Computed values

Within HSE, NbNiRhAl₃ (I4/mmm, No. 139) is found to have a calculated VBM–CBM gap of 0.00 eV.